Compound & Case & Functional & Remark & Ga 2p ΔBE, initial-state part (with defect minus without, same atom) [eV] & Ga 2p ΔBE, final-state part (with defect minus without, same atom) [eV] \\
\hline
SiO2 on the polar faces of GaN & Ga atom (bonded to 2 O at 1.78 to 2.04 Å and 2 N at 1.91 to 1.92 Å; 2.0 Å from the defect's centre; 0.7 Å into the GaN from the interface at the Ga face (0001) of GaN) at an N vacancy (charge 0; spin moment 1 μB; 1.3 Å into the GaN from the interface at the Ga face (0001) of GaN) in a stack & PBEsol ΔSCF on HSE06 geometries & atoms' shifts narrowly missed their lab check; one small model of the interface; atoms move off their sites & 0.29 & 0.04 \\